Calculated properties

compound & space group & case & functional & result & experiment \\
\hline
zinc-blende mercuric selenide(110) slab & - & slab thickness = 11.1 Å & hybrid DFT (HSE06) & ionization potential 5.82 eV & HgSe (F-43m): ionisation energy 5.8 eV (photoelectric threshold) \\
BaPtP & P213 & point defect Se_P, site fraction 1/8 & DFT (PBE) & DOS within ~0.4 eV of E_F 0.414 states/eV per atom & - \\